Simulation summary

r2SCAN+rVV10 run on CuInP2S6-type CuAlP2S6 monolayer, relaxed from a polar start, dipole pointing up (remark: not checked against measurements; another form is lower than the polar one) finished: minimum bond length d(Al–S) for Al in 6-fold coordination = 2.38 Å, max. Al-S distance (Al CN = 6) = 2.54 Å, Cu–S bond distance, Cu coordination number 3 = 2.21 Å